Relaxed structures from a DFT study of the aqueous equilibrium [Mg(C2H4NO2)(H2O)4]⁺ ⇌ [Mg(C2H4NO2)(OH)(H2O)3] + H⁺; ligand, in any protonation state: glycinate

They can include metastable forms and fragments. Learned potentials proposed many of the starting structures.

A dissolved species (2 C, 11 H, 1 Mg, 1 N and 6 O atoms, singlet), relaxed in B3LYP-D4 in a continuum of water:
21
pbc="F F F"
Mg -0.471 -0.323 0.337
N 0.083 1.564 -0.643
C 1.475 1.447 -1.101
C 2.258 0.397 -0.302
O 1.574 -0.431 0.388
O 3.503 0.389 -0.393
H 0.004 2.307 0.055
H -0.524 1.84 -1.416
H 1.483 1.106 -2.148
H 2.022 2.402 -1.069
O -0.7 -1.213 -1.705
O -2.44 -0.357 0.052
O -0.51 0.601 2.246
O -0.494 -2.258 1.201
H -1.301 0.481 2.794
H -1.641 -1.052 -1.436
H -2.913 0.481 -0.022
H -1.288 -2.801 1.078
H 0.241 0.447 2.842
H -0.614 -2.174 -1.798
H 0.255 -2.854 1.041

A dissolved species (2 C, 13 H, 1 Mg, 1 N and 7 O atoms, singlet), relaxed in B3LYP-D4 in a continuum of water:
24
pbc="F F F"
Mg -1.188 0.385 -0.274
N 1.863 -1.835 0.359
C 2.53 -0.608 0.813
C 1.697 0.635 0.506
O 1.841 1.65 1.23
O 0.876 0.564 -0.463
H 0.215 -1.636 0.767
H 1.904 -1.909 -0.659
H 3.526 -0.458 0.354
H 2.682 -0.661 1.9
O -0.714 -1.276 0.968
O -1.119 -0.902 -1.992
O -3.141 0.297 -0.079
O -1.309 2.077 -1.598
O -0.973 1.784 1.35
H 2.353 -2.651 0.729
H -1.314 -2.036 0.96
H -1.808 -0.771 -2.662
H -0.284 -0.923 -2.486
H -3.58 -0.524 -0.334
H -0.601 2.736 -1.526
H -2.135 2.585 -1.563
H -1.305 1.512 2.219
H -0.015 1.965 1.479

A dissolved species (2 C, 9 H, 1 Mg, 1 N and 5 O atoms, singlet), relaxed in B3LYP-D4 in a continuum of water:
18
pbc="F F F"
Mg 0.538 0.148 -0.625
N 0.111 -0.724 1.351
C -1.241 -1.302 1.291
C -2.1 -0.633 0.212
O -3.335 -0.798 0.242
O -1.478 0.034 -0.686
H 0.783 -1.424 1.668
H 0.138 0.024 2.048
H -1.166 -2.365 1.009
H -1.773 -1.258 2.254
O 0.455 1.197 -2.445
O 1.313 1.847 0.256
O 1.813 -1.107 -1.349
H -0.131 1.963 -2.557
H 1.277 1.429 -2.905
H 1.374 2.694 -0.212
H 1.271 2.059 1.201
H 2.154 -1.784 -0.751

A dissolved species (2 C, 11 H, 1 Mg, 1 N and 6 O atoms, singlet), relaxed in B3LYP-D4 in a continuum of water:
21
pbc="F F F"
Mg -0.489 -0.338 0.275
N 0.115 1.533 -0.709
C 1.504 1.382 -1.168
C 2.259 0.308 -0.375
O 1.555 -0.508 0.308
O 3.504 0.269 -0.466
H 0.054 2.278 -0.013
H -0.485 1.821 -1.483
H 1.503 1.047 -2.217
H 2.076 2.322 -1.13
O -0.739 -1.236 -1.743
O -2.461 -0.307 0.03
O -0.479 0.6 2.182
O -0.555 -2.285 1.117
H -1.242 0.457 2.764
H -1.685 -1.072 -1.511
H -2.905 0.547 -0.048
H 0.181 -2.566 1.682
H 0.301 0.491 2.749
H -0.654 -2.198 -1.833
H -1.36 -2.547 1.59

A dissolved species with 12 outer waters (2 C, 35 H, 1 Mg, 1 N and 18 O atoms, singlet), relaxed in B3LYP-D4 in a continuum of water:
57
pbc="F F F"
Mg -0.547 0.188 -0.447
N 0.206 1.692 -1.885
C 1.654 1.543 -2.056
C 2.292 0.731 -0.931
O 1.522 0.044 -0.193
O 3.545 0.762 -0.805
H -0.005 2.618 -1.506
H -0.271 1.619 -2.788
H 1.866 0.985 -2.983
H 2.183 2.505 -2.137
O -0.358 -1.304 -1.957
O -2.493 0.551 -0.871
O -0.501 1.607 1.166
O -0.879 -1.311 0.955
H -1.338 1.633 1.696
H -1.184 -1.444 -2.462
H -2.646 1.489 -1.056
H -0.312 -1.496 1.735
H 0.218 1.414 1.827
H -0.017 -2.187 -1.677
H -1.701 -1.847 1.049
O -1.267 1.09 -4.583
H -1.891 0.467 -4.14
H -1.825 1.815 -4.901
O -3.284 -2.607 1.121
H -3.474 -2.98 1.995
H -3.755 -1.735 1.101
O 1.398 1.015 3.005
H 2.302 1.127 2.626
H 1.285 0.044 3.094
O 4.964 -1.531 -0.102
H 4.496 -0.694 -0.336
H 5.586 -1.279 0.597
O -4.182 -0.063 0.937
H -3.541 0.194 0.165
H -5.076 0.161 0.64
O 0.809 -3.629 -1.075
H 1.428 -3.25 -0.403
H 0.189 -4.171 -0.565
O 2.421 -2.315 0.732
H 2.103 -1.426 0.421
H 3.388 -2.265 0.564
O -2.782 -0.685 -3.121
H -2.784 -0.191 -2.227
H -3.679 -1.016 -3.268
O -2.837 1.632 2.604
H -3.412 1.011 2.088
H -2.704 1.201 3.461
O 0.986 -1.751 2.954
H 0.914 -2.409 3.661
H 1.639 -2.105 2.301
O 0.066 4.114 0.165
H -0.172 3.248 0.577
H -0.687 4.692 0.356
O 3.956 1.258 1.929
H 4.313 2.157 1.993
H 3.877 1.085 0.963

A dissolved species with 12 outer waters (2 C, 37 H, 1 Mg, 1 N and 19 O atoms, singlet), relaxed in B3LYP-D4 in a continuum of water:
60
pbc="F F F"
Mg -0.368 0.443 -0.195
N 2.843 -1.523 -0.569
C 3.409 -0.517 0.33
C 2.669 0.815 0.283
O 3.11 1.751 1.001
O 1.66 0.933 -0.475
H 1.213 -1.644 -0.245
H 2.971 -1.245 -1.544
H 4.475 -0.304 0.137
H 3.346 -0.883 1.368
O 0.236 -1.563 0.037
O -0.576 0.27 -2.279
O -2.353 0.061 -0.024
O -0.714 2.573 -0.365
O -0.029 0.729 1.861
H 3.341 -2.407 -0.451
H -0.276 -2.241 -0.459
H -1.331 -0.299 -2.532
H 0.168 0.065 -2.895
H -2.676 -0.451 0.737
H -0.175 3.03 0.324
H -1.666 2.742 -0.151
H -0.536 0.266 2.576
H 0.175 1.634 2.158
O -3.483 -1.583 2.15
H -3.197 -2.494 1.896
H -4.422 -1.65 2.374
O -1.509 -3.378 -1.14
H -2.091 -2.713 -1.6
H -1.259 -4.033 -1.808
O -2.355 -3.967 1.381
H -2.107 -3.864 0.428
H -2.789 -4.831 1.454
O -2.854 -1.289 -2.112
H -2.763 -0.733 -1.238
H -3.772 -1.218 -2.409
O -3.377 2.431 0.148
H -3.921 2.604 -0.635
H -3.079 1.458 0.068
O 1.596 -0.072 -3.913
H 1.388 -0.011 -4.857
H 1.908 0.834 -3.655
O 0.034 -2.907 2.473
H -0.759 -3.431 2.234
H 0.204 -2.39 1.651
O 2.242 2.341 -2.812
H 2.094 1.923 -1.936
H 1.442 2.906 -2.924
O 1 3.356 1.619
H 1.847 2.897 1.381
H 1.244 4.211 2.002
O -1.307 -0.803 3.686
H -0.767 -1.579 3.4
H -2.176 -0.984 3.262
O -0.17 3.718 -2.818
H -0.106 4.676 -2.684
H -0.4 3.351 -1.93
O 5.185 1.37 2.752
H 4.437 1.505 2.119
H 5.123 2.114 3.368

A dissolved species (2 C, 12 H, 1 Mg, 1 N and 6 O atoms, charge +1, singlet), relaxed in B3LYP-D4 in a continuum of water:
22
pbc="F F F"
Mg 0.484 0.165 0.105
N -1.066 -1.281 -0.409
C -2.35 -0.559 -0.435
C -2.322 0.698 0.444
O -1.172 1.146 0.773
O -3.407 1.228 0.756
H -0.927 -1.781 -1.289
H -1.085 -1.998 0.319
H -2.546 -0.213 -1.462
H -3.202 -1.189 -0.137
O 0.316 1.085 -1.786
O 1.824 1.675 0.646
O 0.794 -0.703 2.002
O 2.008 -1.034 -0.678
H 1.081 1.138 -2.38
H -0.113 1.954 -1.833
H 2.334 2.167 -0.016
H 2.405 1.58 1.416
H 1.688 -0.964 2.274
H 0.404 -0.266 2.776
H 2.929 -0.848 -0.432
H 1.923 -2.001 -0.652

A dissolved species (2 C, 14 H, 1 Mg, 1 N and 7 O atoms, charge +1, singlet), relaxed in B3LYP-D4 in a continuum of water:
25
pbc="F F F"
Mg -0.004 0.983 -0.326
N -0.752 -2.347 0.809
C 0.678 -2.628 0.961
C 1.597 -1.696 0.164
O 1.094 -0.691 -0.433
O 2.813 -1.985 0.146
H -1.057 -2.56 -0.144
H -1.287 -2.964 1.423
H 0.945 -3.663 0.684
H 0.951 -2.506 2.022
O -1.138 2.747 -0.186
O -1.126 0.229 1.239
O -1.305 0.248 -1.82
O 1.026 1.937 -1.904
O 1.418 1.869 0.951
H -1.193 3.348 -0.945
H -1.391 -0.717 -1.88
H -2.066 0.449 1.309
H 1.114 2.476 1.644
H 1.966 2.139 -1.772
H -2.031 2.718 0.192
H -1.069 -0.797 1.128
H 0.97 1.538 -2.787
H -2.212 0.59 -1.859
H 2.055 1.28 1.384

A dissolved species (2 C, 10 H, 1 Mg, 1 N and 5 O atoms, charge +1, singlet), relaxed in B3LYP-D4 in a continuum of water:
19
pbc="F F F"
Mg 0.022 0.316 -0.575
N -0.387 -1.29 0.817
C 0.273 -0.944 2.089
C 1.428 0.042 1.884
O 1.458 0.668 0.765
O 2.244 0.21 2.807
H 0.023 -2.147 0.437
H -1.374 -1.504 0.976
H -0.453 -0.437 2.745
H 0.642 -1.827 2.632
O 0.682 1.877 -1.718
O -1.81 1.163 -0.363
O 0.164 -0.935 -2.167
H -0.262 -1.805 -2.227
H -2.606 0.684 -0.082
H 1.432 2.449 -1.498
H 0.31 -0.634 -3.078
H 0.328 2.187 -2.565
H -2.113 1.928 -0.876

A dissolved species (2 C, 12 H, 1 Mg, 1 N and 6 O atoms, charge +1, singlet), relaxed in B3LYP-D4 in a continuum of water:
22
pbc="F F F"
Mg 0.033 0.097 0.513
N -0.877 -0.601 -1.343
C 0.069 -0.314 -2.434
C 1.026 0.833 -2.083
O 1.122 1.149 -0.849
O 1.675 1.366 -3.005
H -1.742 -0.075 -1.485
H -1.145 -1.586 -1.36
H 0.701 -1.2 -2.604
H -0.432 -0.085 -3.387
O 1.432 -1.479 0.478
O 1.032 0.843 2.192
O -1.218 -1.103 1.681
O -1.329 1.695 0.694
H 1.422 -2.161 1.168
H 2.368 -1.273 0.328
H 1.559 0.261 2.762
H 0.599 1.477 2.786
H -1.314 -0.915 2.628
H -2.109 -1.324 1.367
H -1.847 1.813 1.506
H -1.027 2.583 0.446

A dissolved species (2 C, 10 H, 1 Mg, 1 N and 5 O atoms, charge +1, singlet), relaxed in B3LYP-D4 in a continuum of water:
19
pbc="F F F"
Mg 0.037 0.309 -0.586
N -0.364 -1.309 0.794
C 0.291 -0.968 2.07
C 1.437 0.033 1.876
O 1.462 0.669 0.763
O 2.248 0.201 2.803
H 0.051 -2.16 0.407
H -1.35 -1.529 0.95
H -0.44 -0.477 2.731
H 0.671 -1.852 2.604
O 0.719 1.859 -1.748
O -1.795 1.153 -0.364
O 0.178 -0.926 -2.19
H -0.219 -1.809 -2.251
H -2.585 0.685 -0.053
H 1.203 2.599 -1.349
H 0.344 -0.631 -3.099
H 0.216 2.233 -2.488
H -2.106 1.921 -0.87

A dissolved species (2 C, 10 H, 1 Mg, 1 N and 5 O atoms, charge +1, singlet), relaxed in B3LYP-D4 in a continuum of water:
19
pbc="F F F"
Mg 0.01 0.329 -0.569
N -0.412 -1.265 0.832
C 0.254 -0.92 2.102
C 1.419 0.054 1.889
O 1.45 0.677 0.769
O 2.24 0.215 2.808
H -0.012 -2.128 0.455
H -1.401 -1.468 0.994
H -0.466 -0.403 2.756
H 0.616 -1.804 2.647
O 0.661 1.914 -1.701
O -1.816 1.191 -0.369
O 0.149 -0.928 -2.156
H -0.24 -1.816 -2.201
H -2.616 0.724 -0.084
H 1.568 2.246 -1.605
H 0.284 -0.636 -3.071
H 0.422 2.048 -2.631
H -2.109 1.97 -0.867

A dissolved species with 12 outer waters (2 C, 36 H, 1 Mg, 1 N and 18 O atoms, charge +1, singlet), relaxed in B3LYP-D4 in a continuum of water:
58
pbc="F F F"
Mg -0.211 -0.257 -0.19
N -1.095 -0.829 -2.114
C -0.129 -0.59 -3.198
C 1.059 0.26 -2.746
O 1.239 0.38 -1.489
O 1.802 0.769 -3.615
H -1.928 -0.25 -2.248
H -1.417 -1.797 -2.132
H 0.297 -1.547 -3.538
H -0.588 -0.113 -4.076
O 0.661 -2.193 -0.019
O 0.857 0.317 1.512
O -1.885 -1.027 0.857
O -1.031 1.67 -0.274
H 0.949 -2.389 0.9
H 1.433 -2.395 -0.616
H 1.193 -0.457 2.011
H 0.344 0.835 2.177
H -1.735 -1.112 1.834
H -2.03 -1.954 0.543
H -1.558 2.04 0.472
H -0.453 2.404 -0.61
O 2.847 3.064 -2.486
H 3.311 2.676 -1.718
H 2.535 2.261 -2.972
O -1.303 -1.189 3.514
H -1.157 -0.223 3.666
H -1.966 -1.473 4.162
O -3.385 1.459 -1.854
H -2.521 1.642 -1.429
H -3.897 1.074 -1.117
O 2.706 -2.667 -1.686
H 3.504 -2.173 -1.363
H 2.981 -3.595 -1.727
O -1.747 -3.545 -0.22
H -1.804 -4.302 0.382
H -0.797 -3.285 -0.222
O -0.774 1.473 3.399
H -0.511 2.083 4.105
H -1.516 1.908 2.91
O 1.128 -2.188 2.704
H 0.277 -1.995 3.161
H 1.712 -2.598 3.358
O 3.553 1.205 -0.42
H 2.677 0.914 -0.794
H 3.373 1.415 0.508
O 0.452 3.708 -1.26
H 1.321 3.5 -1.69
H 0.657 4.381 -0.594
O -4.203 0.428 0.689
H -3.435 -0.193 0.75
H -4.951 -0.026 1.105
O -2.716 2.428 1.767
H -3.133 3.303 1.782
H -3.412 1.787 1.475
O 4.828 -1.192 -0.793
H 5.164 -1.519 0.055
H 4.427 -0.31 -0.59

A dissolved species with 12 outer waters (2 C, 38 H, 1 Mg, 1 N and 19 O atoms, charge +1, singlet), relaxed in B3LYP-D4 in a continuum of water:
61
pbc="F F F"
Mg 0.127 0.036 0.526
N -0.975 -3.264 1.695
C 0.4 -3.729 1.499
C 1.207 -2.863 0.536
O 0.635 -1.869 -0.016
O 2.399 -3.182 0.32
H -1.513 -3.329 0.826
H -1.442 -3.859 2.381
H 0.457 -4.765 1.119
H 0.929 -3.72 2.465
O -0.515 1.979 0.956
O -0.802 -0.699 2.249
O -1.566 -0.213 -0.688
O 1.362 0.835 -1.049
O 1.933 0.279 1.634
H -0.836 2.457 0.144
H -1.925 -1.136 -0.776
H -1.637 -0.251 2.484
H 1.925 -0.182 2.508
H 2.167 0.272 -1.113
H 0.219 2.522 1.337
H -0.983 -1.708 2.094
H 0.918 0.829 -1.922
H -2.349 0.376 -0.535
H 2.691 -0.073 1.117
O 0.349 5.181 -1.526
H 0.503 5.508 -2.426
H 1.128 4.608 -1.322
O -1.437 3.117 -1.325
H -0.874 3.919 -1.458
H -1.147 2.479 -2.011
O 0.895 -1.954 -2.771
H 0.869 -1.847 -1.79
H 0.536 -1.118 -3.111
O -0.598 0.928 -2.955
H -1.082 0.38 -2.289
H -0.957 0.698 -3.824
O 2.324 3.427 -0.776
H 2.014 2.501 -0.927
H 3.212 3.474 -1.161
O -3.6 1.564 -0.287
H -3.51 1.591 0.69
H -3.039 2.298 -0.607
O 3.505 -0.782 -0.393
H 4.457 -0.821 -0.563
H 3.205 -1.717 -0.241
O -1.046 -3.869 -2.922
H -1.453 -3.864 -3.802
H -0.328 -3.185 -2.963
O 1.806 3.069 1.939
H 2.034 2.114 1.963
H 2.118 3.349 1.05
O -2.521 -2.728 -0.941
H -3.466 -2.776 -1.151
H -2.058 -3.173 -1.697
O -2.766 1.381 2.39
H -3.008 1.945 3.139
H -1.934 1.76 2.019
O 1.313 -0.965 3.975
H 0.43 -0.865 3.546
H 1.297 -0.369 4.739

A dissolved species (2 C, 9 H, 1 Mg, 1 N and 5 O atoms, singlet), relaxed in B3LYP-D4 in a continuum of water:
18
pbc="F F F"
Mg 0.095 -0.645 0.493
N 0.873 0.95 -0.807
C 0.067 2.155 -0.555
C -1.323 1.807 -0.009
O -1.476 0.629 0.466
O -2.207 2.685 -0.022
H 1.867 1.156 -0.689
H 0.763 0.656 -1.781
H -0.046 2.793 -1.445
H 0.56 2.762 0.22
O 0.186 -1.97 -1.09
O -1.141 -2.021 1.492
O 1.455 -0.767 1.855
H 2.269 -0.266 1.716
H -2.005 -2.266 1.125
H 0.013 -2.918 -0.978
H 0.811 -1.894 -1.827
H -0.761 -2.845 1.837

A dissolved species (2 C, 13 H, 1 Mg, 1 N and 7 O atoms, singlet), relaxed in B3LYP-D4 in a continuum of water:
24
pbc="F F F"
Mg 1.04 -0.312 0.341
N -2.234 -0.259 -1.526
C -2.667 0.73 -0.533
C -1.504 1.242 0.316
O -0.331 1.128 -0.168
O -1.753 1.725 1.445
H -3.051 -0.696 -1.957
H -1.717 0.195 -2.282
H -3.402 0.266 0.141
H -3.158 1.614 -0.983
O 0.245 -0.126 2.327
O -0.426 -1.725 -0.167
O 1.733 -0.195 -1.667
O 2.543 -1.51 0.836
O 2.621 1.123 0.942
H 2.666 -0.403 -1.833
H -0.146 -2.53 -0.625
H 0.877 0.036 3.044
H 3.098 1.592 0.24
H 2.436 -2.118 1.579
H 3.112 0.279 1.084
H -1.143 -1.291 -0.75
H 1.557 0.619 -2.165
H -0.396 0.616 2.361

A dissolved species (2 C, 11 H, 1 Mg, 1 N and 6 O atoms, singlet), relaxed in B3LYP-D4 in a continuum of water:
21
pbc="F F F"
Mg -0.054 -1.344 -0.288
N -1.192 2.146 -0.102
C 0.242 2.509 -0.037
C 1.121 1.37 -0.554
O 0.549 0.449 -1.215
O 2.338 1.397 -0.267
H -1.518 2.093 -1.073
H -1.339 1.137 0.362
H 0.432 3.419 -0.626
H 0.501 2.717 1.01
O 1.948 -1.392 0.324
O -1.239 -0.249 0.838
O -0.535 -2.326 -1.887
O -0.305 -3.107 0.886
H -1.768 2.844 0.378
H 2.403 -0.529 0.217
H 2.225 -1.751 1.18
H -1.905 -0.579 1.452
H -0.434 -1.869 -2.732
H -0.65 -3.888 0.425
H -0.819 -3.044 1.707

A dissolved species with 12 outer waters (2 C, 35 H, 1 Mg, 1 N and 18 O atoms, singlet), relaxed in B3LYP-D4 in a continuum of water:
57
pbc="F F F"
Mg -0.569 -0.506 0.749
N -1.448 1.504 1.034
C -1.216 2.291 -0.184
C -0.032 1.765 -0.986
O 0.431 0.629 -0.679
O 0.421 2.465 -1.933
H -2.444 1.489 1.254
H -0.981 1.953 1.824
H -2.094 2.221 -0.844
H -1.055 3.361 0.018
O 0.532 -2.158 0.071
O 1.086 -0.046 2.048
O -1.555 -1.565 2.158
O -2.099 -0.882 -0.694
H 1.002 -2.72 0.734
H 0.095 -2.782 -0.552
H 1.927 -0.156 1.555
H 1.1 -0.67 2.807
H -2.264 -1.085 2.608
H -2.482 -1.758 -0.468
H -1.765 -0.969 -1.628
O -4.354 0.742 -0.456
H -5.096 0.121 -0.415
H -3.56 0.172 -0.567
O 0.404 -2.085 3.75
H -0.456 -1.923 3.218
H 0.161 -2.172 4.683
O 1.813 -3.607 2.016
H 1.541 -4.536 2.035
H 1.329 -3.177 2.765
O 2.239 3.892 -0.083
H 3.085 3.394 -0.175
H 1.686 3.57 -0.818
O 3.004 0.074 0.014
H 2.15 0.268 -0.442
H 3.323 -0.754 -0.377
O -1.102 -1.343 -3.151
H -0.744 -2.205 -2.87
H -0.332 -0.769 -3.376
O 1.251 2.818 2.335
H 1.566 3.15 1.464
H 1.233 1.845 2.253
O -0.922 -3.83 -1.58
H -0.619 -4.748 -1.64
H -1.623 -3.826 -0.888
O -2.636 -3.311 0.534
H -2.262 -2.709 1.264
H -3.521 -3.582 0.817
O 0.873 0.494 -3.878
H 0.823 1.222 -3.215
H 1.78 0.158 -3.807
O 4.521 2.332 -0.301
H 4.053 1.47 -0.173
H 5.099 2.423 0.471
O -0.75 4.861 -2.6
H -0.33 4 -2.359
H -0.221 5.193 -3.339

A dissolved species with 12 outer waters (2 C, 33 H, 1 Mg, 1 N and 17 O atoms, singlet), relaxed in B3LYP-D4 in a continuum of water:
54
pbc="F F F"
Mg 0.154 0.197 0.418
N 0.536 1.75 -1.064
C -0.187 2.966 -0.684
C -1.42 2.632 0.151
O -1.474 1.453 0.643
O -2.293 3.505 0.336
H 1.518 1.96 -1.256
H 0.154 1.374 -1.939
H -0.495 3.581 -1.545
H 0.459 3.596 -0.052
O 1.22 -1.136 -0.715
O -1.041 -1.322 1.151
O 1.433 0.443 1.881
H 1.186 1.001 2.63
H -1.896 -1.507 0.691
H 0.892 -2.052 -0.874
H 1.676 -0.86 -1.547
H -0.615 -2.196 1.337
O 0.172 -3.656 -1.004
H 0.248 -3.826 -0.035
H 0.706 -4.334 -1.443
O 2.419 -0.234 -2.986
H 2.944 0.503 -2.578
H 3.062 -0.825 -3.404
O -0.367 0.061 -3.592
H -0.822 -0.656 -3.094
H 0.588 -0.102 -3.465
O -3.866 0.586 1.638
H -3.532 0.161 2.456
H -3.048 1.012 1.279
O 0.367 -3.572 1.71
H 1.115 -3.04 2.106
H 0.053 -4.17 2.404
O 3.604 1.785 -1.639
H 3.734 1.526 -0.686
H 4.436 2.193 -1.921
O -3.477 -1.485 -0.074
H -4.042 -2.242 0.144
H -3.773 -0.743 0.517
O 3.796 1.109 0.963
H 2.884 0.86 1.329
H 4.353 0.333 1.121
O 2.226 -1.927 2.701
H 1.929 -1.005 2.404
H 3.11 -2.045 2.323
O -1.754 -1.99 -2.276
H -1.127 -2.604 -1.841
H -2.371 -1.726 -1.563
O -2.065 6.002 -0.769
H -2.812 6.5 -0.406
H -2.145 5.1 -0.37
O -2.204 -0.608 3.612
H -2.433 -1.43 4.07
H -1.714 -0.895 2.808
